Sc<sub>3</sub>Ir<sub>2</sub>Zn(101) slab [P4/mmm, No. 123], 9.1 Å thick film; r²SCAN; work function: 3.6 eV